the HfN–HfO<sub>2</sub>–SiO<sub>2</sub> heterostructure with 2.4 nm of HfO<sub>2</sub>, 0.5 nm of SiO<sub>2</sub> and an oxygen plane hosting 3 C was studied in our DFT code (PBE), where its threshold gate voltage equals 0.303 V, its log₁₀ of the gate current density J<sub>g</sub> equals -5.47 A/cm², its Φ<sub>m</sub>,eff equals 4.51 eV and its ideal work of separation equals 8.74 J/m^2.

Within our DFT code (LDA), the WC electrode on the HfO<sub>2</sub>/SiO<sub>2</sub> bilayer (2.8 nm/0.4 nm) with 1 N at the O plane and 1 Sc at the cap plane is found to have a threshold gate voltage of 0.274 V, a log₁₀ of the gate current density J<sub>g</sub> of -6.58 A/cm², a channel sheet carrier density of 7.02 10¹²/cm², a Φ<sub>m</sub>,eff of 4.48 eV and an ideal work of separation of 5.50 J/m^2.

the TiN electrode on a dielectric bilayer of 1.8 nm HfO<sub>2</sub> and 0.5 nm SiO<sub>2</sub> with 1 yttrium, 3 nitrogen and 4 molybdenum atoms in the capping, oxygen and contact planes respectively was studied in VASP (PBE), where its threshold gate voltage equals 0.495 V, its log₁₀ of the gate current density J<sub>g</sub> equals -3.66 A/cm², its channel sheet carrier density equals 3.57 10¹²/cm² and its Φ<sub>m</sub>,eff equals 4.69 eV.

Within our DFT code (PBE), the TiC electrode on a dielectric bilayer of 1.8 nm HfO<sub>2</sub> and 0.7 nm SiO<sub>2</sub> with 1 silicon, 1 nitrogen and 4 hafnium atoms in the capping, oxygen and contact planes respectively is found to have a threshold gate voltage of -0.126 V, a Φ<sub>m</sub>,eff of 4.08 eV and an ideal work of separation of 4.91 J/m^2.